Tl2Fe2Cl7 (Cm) by r2SCAN+U+rVV10 -> elastic stiffness C44 6.3 GPa, elastic stiffness C55 6.1 GPa, elastic stiffness C66 1.7 GPa, elastic stiffness C15 3.0 GPa, elastic stiffness C25 3.2 GPa, elastic stiffness C35 0.1 GPa
CrZrO4 (P1) by r2SCAN+U -> elastic stiffness C45 0.3 GPa, elastic stiffness C46 -0.1 GPa, elastic stiffness C56 -1.0 GPa
cristobalite-like GeSe2 (I-42d) by r2SCAN+rVV10 -> elastic stiffness C11 42.4 GPa, elastic stiffness C12 0.9 GPa, elastic stiffness C13 25.7 GPa, elastic stiffness C33 42.0 GPa, elastic stiffness C44 27.9 GPa, elastic stiffness C66 11.4 GPa
InTiF5 (Immm) by r2SCAN+U (remark: elastically unstable) -> elastic stiffness C11 135 GPa, elastic stiffness C12 22.6 GPa, elastic stiffness C13 3.4 GPa, elastic stiffness C22 38.6 GPa, elastic stiffness C23 12.4 GPa, elastic stiffness C33 64.3 GPa
YAuOTe (#67) by DFT (r2SCAN) -> elastic stiffness C44 20.7 GPa, elastic stiffness C55 39.6 GPa, elastic stiffness C66 43.8 GPa
Pt3B (P2221) by DFT (r2SCAN) -> elastic stiffness C44 34.4 GPa, elastic stiffness C55 161 GPa, elastic stiffness C66 43.6 GPa
BaYAgTe$_2$S (#63) by r2SCAN+rVV10 -> elastic stiffness C11 85.1 GPa, elastic stiffness C12 30.2 GPa, elastic stiffness C13 28.0 GPa, elastic stiffness C22 70.3 GPa, elastic stiffness C23 31.8 GPa, elastic stiffness C33 96.6 GPa
CaZrZn$_{17}$ (#160) by DFT (r2SCAN) -> elastic stiffness C11 177 GPa, elastic stiffness C12 59.7 GPa, elastic stiffness C13 48.5 GPa, elastic stiffness C33 190 GPa, elastic stiffness C44 59.5 GPa, elastic stiffness C14 -2.8 GPa
SrCaB$_5$O$_9$Cl·H$_2$O (#1) by DFT (r2SCAN) -> elastic stiffness C44 29.4 GPa, elastic stiffness C55 63.2 GPa, elastic stiffness C66 62.4 GPa, elastic stiffness C14 -1.7 GPa, elastic stiffness C15 4.9 GPa, elastic stiffness C16 -9.7 GPa
AlTeS3 (P21/c) by r2SCAN+rVV10 -> elastic stiffness C46 -0.5 GPa
CuFe$_2$InSe$_4$ (#121) by DFT (r2SCAN) -> elastic stiffness C11 74.0 GPa, elastic stiffness C12 55.9 GPa, elastic stiffness C13 52.2 GPa, elastic stiffness C33 81.3 GPa, elastic stiffness C44 31.3 GPa, elastic stiffness C66 29.2 GPa
Ba$_4$In$_3$Ge (#25) by DFT (r2SCAN) -> elastic stiffness C44 12.1 GPa, elastic stiffness C55 14.4 GPa, elastic stiffness C66 23.3 GPa
MgZr$_4$C$_3$ (#166) by DFT (r2SCAN) -> elastic stiffness C11 319 GPa, elastic stiffness C12 68.3 GPa, elastic stiffness C13 43.7 GPa, elastic stiffness C33 199 GPa, elastic stiffness C44 54.9 GPa, elastic stiffness C14 -25.0 GPa
Cr$_5$Se$_8$ (#12) by DFT (r2SCAN) -> elastic stiffness C44 39.6 GPa, elastic stiffness C55 34.8 GPa, elastic stiffness C66 35.7 GPa, elastic stiffness C15 0.7 GPa, elastic stiffness C25 -4.3 GPa, elastic stiffness C35 6.3 GPa
ScGaS$_3$ (#62) by DFT (r2SCAN) -> elastic stiffness C44 18.6 GPa, elastic stiffness C55 26.8 GPa, elastic stiffness C66 20.9 GPa
Ba$_5$YS$_6$ (#12) by r2SCAN+rVV10 -> elastic stiffness C46 14.7 GPa
NbAuGa$_2$ (#123) by DFT (r2SCAN) -> elastic stiffness C11 220 GPa, elastic stiffness C12 137 GPa, elastic stiffness C13 109 GPa, elastic stiffness C33 222 GPa, elastic stiffness C44 46.4 GPa, elastic stiffness C66 95.2 GPa
AgSO$_4$ (silver(II) sulfate) (#2) by DFT (r2SCAN) -> elastic stiffness C24 -6.8 GPa, elastic stiffness C25 -10.1 GPa, elastic stiffness C26 14.0 GPa, elastic stiffness C34 -24.1 GPa, elastic stiffness C35 -5.3 GPa, elastic stiffness C36 9.2 GPa
SrVF$_5$ (#14) by r2SCAN+U -> elastic stiffness C11 132 GPa, elastic stiffness C12 42.7 GPa, elastic stiffness C13 35.0 GPa, elastic stiffness C22 110 GPa, elastic stiffness C23 29.7 GPa, elastic stiffness C33 127 GPa
Ca$_2$ScHfSb$_4$ (#10) by r2SCAN+rVV10 -> elastic stiffness C11 92.9 GPa, elastic stiffness C12 31.3 GPa, elastic stiffness C13 47.0 GPa, elastic stiffness C22 93.3 GPa, elastic stiffness C23 47.1 GPa, elastic stiffness C33 83.3 GPa
Sr$_3$CaMnO$_6$ (#167) by r2SCAN+U -> elastic stiffness C11 197 GPa, elastic stiffness C12 72.1 GPa, elastic stiffness C13 55.9 GPa, elastic stiffness C33 263 GPa, elastic stiffness C44 66.8 GPa, elastic stiffness C14 3.0 GPa
Zr3Ti2Si3 (P63/mcm) by DFT (r2SCAN) -> elastic stiffness C11 295 GPa, elastic stiffness C12 108 GPa, elastic stiffness C13 41.5 GPa, elastic stiffness C33 285 GPa, elastic stiffness C44 85.6 GPa
Y$_4$MgZn$_2$Al (#166) by DFT (r2SCAN) -> elastic stiffness C11 118 GPa, elastic stiffness C12 35.8 GPa, elastic stiffness C13 22.2 GPa, elastic stiffness C33 126 GPa, elastic stiffness C44 29.7 GPa, elastic stiffness C14 -13.9 GPa
BaV$_2$O$_6$ (barium metavanadate) (#14) by DFT (r2SCAN) -> elastic stiffness C44 55.3 GPa, elastic stiffness C55 27.1 GPa, elastic stiffness C66 65.0 GPa, elastic stiffness C15 8.2 GPa, elastic stiffness C25 -11.0 GPa, elastic stiffness C35 -10.9 GPa
LiSrLuS$_3$ (#12) by DFT (r2SCAN) -> elastic stiffness C46 -3.0 GPa
PbGa$_2$Br$_8$ (#12) by r2SCAN+rVV10 -> elastic stiffness C46 -1.4 GPa
La3Pd3Al8 (Immm) by DFT (r2SCAN) -> elastic stiffness C11 163 GPa, elastic stiffness C12 52.8 GPa, elastic stiffness C13 56.3 GPa, elastic stiffness C22 121 GPa, elastic stiffness C23 63.2 GPa, elastic stiffness C33 148 GPa
VOF2 (P1) by r2SCAN+U -> elastic stiffness C45 2.2 GPa, elastic stiffness C46 -1.3 GPa, elastic stiffness C56 24.5 GPa
β-As2Te3 (R-3m) by r2SCAN+rVV10 -> elastic stiffness C11 96.7 GPa, elastic stiffness C12 21.7 GPa, elastic stiffness C13 19.2 GPa, elastic stiffness C33 31.7 GPa, elastic stiffness C44 18.9 GPa, elastic stiffness C14 -10.1 GPa
PdZr$_2$S$_4$ (#8) by DFT (r2SCAN) -> elastic stiffness C11 83.7 GPa, elastic stiffness C12 34.5 GPa, elastic stiffness C13 49.6 GPa, elastic stiffness C22 145 GPa, elastic stiffness C23 50.6 GPa, elastic stiffness C33 106 GPa
SrSn2O3 (Pcca) by r2SCAN+rVV10 (remark: elastically unstable) -> elastic stiffness C44 -5.4 GPa, elastic stiffness C55 27.6 GPa, elastic stiffness C66 3.7 GPa
BiCr$_2$IrO$_8$ (#65) by r2SCAN+U -> elastic stiffness C11 475 GPa, elastic stiffness C12 24.0 GPa, elastic stiffness C13 126 GPa, elastic stiffness C22 398 GPa, elastic stiffness C23 154 GPa, elastic stiffness C33 436 GPa